## TaNb2V3N6 (P-6m2)
PET-OMAD-S (machine-learned potential) results
Hill-averaged shear modulus GH: 222.5 GPa
Young's modulus (Voigt–Reuss–Hill average): 538.2 GPa
single-crystal elastic constant C11: 581.3 GPa
single-crystal elastic constant C12: 155.7 GPa
single-crystal elastic constant C13: 140.0 GPa
single-crystal elastic constant C33: 757.7 GPa

## Si5C3 (P-43m)
PET-OMAD-S (machine-learned potential) results
Hill-averaged shear modulus GH: 106.8 GPa
Young's modulus (Voigt–Reuss–Hill average): 261.8 GPa
single-crystal elastic constant C11: 259.8 GPa
single-crystal elastic constant C12: 109.2 GPa
single-crystal elastic constant C44: 134.9 GPa
VRH Poisson's ratio: 0.226

## La2AlGaO6 (R-3)
MACE-MPA-0 (machine-learned potential) results
Hill-averaged shear modulus GH: 91.68 GPa
Young's modulus (Voigt–Reuss–Hill average): 235.2 GPa
highest Γ-point phonon frequency of the simulation cell: 687.6 cm-1
E_mix (ref. LaGaO3 and LaAlO3, both R-3c): 3.047 meV atom⁻¹

## HgZn2Te3 (P3m1)
PET-OMat-S+D3(BJ) (machine-learned potential) results
Hill-averaged shear modulus GH: 17.45 GPa
Young's modulus (Voigt–Reuss–Hill average): 46.28 GPa
single-crystal elastic constant C11: 69.95 GPa
single-crystal elastic constant C12: 30.66 GPa
single-crystal elastic constant C13: 29.01 GPa
single-crystal elastic constant C33: 82.14 GPa

## tetragonal tungsten trioxide (P4/nmm)
PBE results
Hill-averaged shear modulus GH: 90.87 GPa
Young's modulus (Voigt–Reuss–Hill average): 228.2 GPa
single-crystal elastic constant C11: 333.0 GPa
single-crystal elastic constant C12: 190.4 GPa
single-crystal elastic constant C13: 83.68 GPa
single-crystal elastic constant C33: 165.1 GPa

## RuNi2Si6 (Immm)
PET-OMat-S (machine-learned potential) results
Hill-averaged shear modulus GH: 45.22 GPa
Young's modulus (Voigt–Reuss–Hill average): 123.9 GPa

## In4Sb2AsP (P-42m)
LDA results
remark: doubtful
Hill-averaged shear modulus GH: 23.05 GPa
Young's modulus (Voigt–Reuss–Hill average): 60.57 GPa
VRH Poisson's ratio: 0.314
Vickers hardness predicted by an empirical model: 3.481 GPa
isotropic aggregate VP: 3.888 km/s
transverse acoustic velocity vT in polycrystalline form: 2.025 km/s

## Au2Ag7In2Sn (Amm2)
PET-MAD-S 1.6 (machine-learned potential) results
Hill-averaged shear modulus GH: 16.86 GPa
Young's modulus (Voigt–Reuss–Hill average): 47.14 GPa
highest Γ-point phonon frequency of the simulation cell: 155.7 cm-1
E_mix (ref. Au2Ag7Sn3 and Au2Ag7In3, both Amm2): 4.289 meV atom⁻¹
VRH Poisson's ratio: 0.398
isotropic aggregate VP: 3.033 km/s

## InGa3PSb3 (Cm)
MACE-MPA-0 (machine-learned potential) results
Hill-averaged shear modulus GH: 23.80 GPa
Young's modulus (Voigt–Reuss–Hill average): 61.29 GPa
highest Γ-point phonon frequency of the simulation cell: 304.1 cm-1
E_mix (ref. In4PSb3 and Ga4PSb3, both Cm): 21.49 meV atom⁻¹

## SnGeSTe (R3m)
PET-OMAD-S (machine-learned potential) results
Hill-averaged shear modulus GH: 23.70 GPa
Young's modulus (Voigt–Reuss–Hill average): 59.49 GPa
single-crystal elastic constant C11: 82.17 GPa
single-crystal elastic constant C12: 25.56 GPa
single-crystal elastic constant C13: 29.50 GPa
single-crystal elastic constant C33: 45.10 GPa

## K2Li8TaNbO10 (P1)
MACE-MPA-0 (machine-learned potential) results
Hill-averaged shear modulus GH: 39.24 GPa
Young's modulus (Voigt–Reuss–Hill average): 97.71 GPa
highest Γ-point phonon frequency of the simulation cell: 773.0 cm-1
E_mix (ref. KLi4NbO5 and KLi4TaO5, both P-1): -0.365 meV atom⁻¹
VRH Poisson's ratio: 0.245
isotropic aggregate VP: 5.585 km/s

## VWGe2Si2 (Cmmm)
PET-OMat-S (machine-learned potential) results
Hill-averaged shear modulus GH: 126.8 GPa
Young's modulus (Voigt–Reuss–Hill average): 304.6 GPa
VRH Poisson's ratio: 0.201
isotropic aggregate VP: 6.318 km/s
transverse acoustic velocity vT in polycrystalline form: 3.865 km/s
θD from elastic constants: 524.4 K